First-principles data

## 3R-NbSe₂ in R3m, Cl-on-Se substitution (site 1 of 2), 1 in 32
HSE06+D3(BJ) results
remark: doubtful: the cells may differ in a second way, such as a distortion that only some of them made, so their differences needn't come from the stated change
substitution energy: -1.30 eV

## orthorhombic Hf1 La2 O5 in Cmcm, Y-on-La substitution, 1 in 8
PET-OMat-S+D3(BJ) (machine-learned potential) results
substitution energy: -0.31 eV

## Pd4In3Al in P4/mmm, Mg substituting for In (next to 1 Al, 5 In and 8 Pd), 1 in 12
r2SCAN results
substitution energy: -0.60 eV

## triclinic Al1 In6 P5 Sb2 in P1, Ge-on-Sb substitution (site 1 of 2), 1 in 4
SevenNet-l3i5 (machine-learned potential) results
substitution energy: 0.37 eV

## trigonal Cu1 Pd2 Y3 in P3̄m1, Fe-on-Pd substitution (site 3 of 3), 1 in 12
MACE-MPA-0 (machine-learned potential) results
substitution energy: 2.05 eV

## trigonal Ge3 Sc10 Te3 in P31m, Al-on-Ge substitution, 1 in 9
r2SCAN+SOC results
remark: doubtful: it includes the strain energy of another functional's geometry
substitution energy: 1.13 eV

## tetragonal Cu1 Mo4 Nb1 Pt2 in P4̄m2, Pd-on-Cu substitution, 1 in 4
r2SCAN results
substitution energy: -0.37 eV

## triclinic C2 N5 Zr7 in P1̄, O-on-N substitution (site 1 of 3), 1 in 10
SevenNet-0 (machine-learned potential) results
substitution energy: -1.71 eV

## tetragonal Al4 Ir1 Pt3 Y2 in P4̄m2, In-on-Al substitution (site 1 of 3), 1 in 16
r2SCAN+SOC results
remark: doubtful: it includes the strain energy of another functional's geometry
substitution energy: 1.07 eV

## tetragonal Ir3 V2 Zn1 in P4/mmm, Cu-on-Zn substitution, 1 in 4
HSE06 results
substitution energy: 0.79 eV

## high-pressure clinoenstatite (MgSiO₃), C-on-O substitution (4-fold site), 1 in 24
HSE06 results
substitution energy: 9.11 eV

## orthorhombic Ba1 Hf1 O6 Ti2 in Pmn2₁, Rb-on-Ba substitution, 1 in 4
PBEsol results
substitution energy: 1.54 eV